DFT results

AlYSc4N6 in C2, #5 by PET-OMAD-S (machine-learned potential) → lowest Γ-point phonon frequency excluding acoustic modes (imaginary reported as negative) 135.1 cm^-1
ordered Ca0.5Sr0.5SnO3 in P4/mmm, #123, 12 GPa by PET-OMAD-S (machine-learned potential) → lowest Γ-point phonon frequency excluding acoustic modes (imaginary reported as negative) -226.4 cm^-1
NbP in I41md, -3% biaxial strain in the (110) plane by RPBE → lowest Γ-point phonon frequency excluding acoustic modes (imaginary reported as negative) 184.8 cm^-1
InScYN3 in P3m1, #156 by GGA-PBE → lowest Γ-point phonon frequency excluding acoustic modes (imaginary reported as negative) 99.04 cm^-1, relative permittivity εr (electronic contribution, averaged over directions) 9.354, n_avg (long-wavelength limit, mean over directions) 3.058, refractive index difference ne − no -0.058